Ga2EuSi2O8 (P-3) (T/K = 300) was studied in r²SCAN, where its median mean free path of heat carriers equals 18 nm, its median velocity of the phonons responsible for heat conduction equals 2.4 km/s and its median τph (heat carriers) equals 7.5 ps.